Simulation summary

formula & symmetry & case & method & remark & result \\
\hline
GaAs & F-43m & N on As's site at the perfect screw dislocation, Burgers vector 1/2⟨110⟩, line along ⟨110⟩, core structure: glide set, reconstructed with a double period, one defect per 16.0 Å of line & r²SCAN & not checked against measurements & core-site defect level (0/-2) above bulk E_v 0.51 eV \\
hexagonal gallium nitride (GaN) & P63mc & substitutional Zn on the Ga site at a pure-edge threading dislocation (b = a), Burgers vector 1/3⟨11-20⟩, line along [0001], glide plane (1-100), core structure: 5/7 ring, one defect per 10.4 Å of line & r²SCAN & not checked against measurements & core-site defect level (+1/-1) above bulk E_v 1.48 eV; ε(0/-1) − E_VBM in the bulk 0.17 eV \\
cubic silicon carbide (SiC) & F-43m & gallium on the silicon site at the undissociated screw dislocation, Burgers vector 1/2⟨110⟩, line along ⟨110⟩, core structure: glide set, reconstructed with a double period, one defect per 12.3 Å of line & r²SCAN & not checked against measurements & core-site defect level (+1/0) above bulk E_v 0.60 eV; core-site defect level (0/-1) above bulk E_v 0.74 eV; ε(0/-1) − E_VBM in the bulk 0.17 eV \\
cubic aluminum arsenide (AlAs) & F-43m & Cu interstitial at the As-core 90° Shockley partial dislocation, Burgers vector 1/6⟨112⟩, line along ⟨110⟩, glide plane (111), core structure: glide set, with the double-period reconstruction, one defect per 16.1 Å of line & HSE06 on r2SCAN geometries & not checked against measurements; includes the potential of a charged line, which depends on the cell & core-site defect level (-1/-3) above bulk E_v 1.08 eV \\
cubic cadmium telluride (CdTe) & F-43m & S_Te at the Te core of the 30° Shockley partial dislocation, Burgers vector 1/6⟨112⟩, line along ⟨110⟩, glide plane (111), lowest core structure found, one defect per 18.5 Å of line & r²SCAN & not checked against measurements & core-site defect level (+2/0) above bulk E_v 0.55 eV \\
GaP & F-43m & O on P's site at the Ga core of the 30° Shockley partial, Burgers vector 1/6⟨112⟩, line along ⟨110⟩, glide plane (111), core structure: glide set, with its core atoms paired along the line, one defect per 15.4 Å of line & r²SCAN & not checked against measurements & ε(+1/0) − E_VBM in the bulk 1.05 eV; ε(0/-1) − E_VBM in the bulk 1.20 eV \\
cubic gallium antimonide (GaSb) & F-43m & Si substituting for Sb at the Ga core of a 30° Shockley partial, Burgers vector 1/6⟨112⟩, line along ⟨110⟩, glide plane (111), core structure: glide set, with its core atoms paired along the line, one defect per 17.3 Å of line & HSE06 on r2SCAN geometries & not checked against measurements; includes the potential of a charged line, which depends on the cell; an electronic state is unsure & core-site defect level (+1/-1) above bulk E_v 0.17 eV \\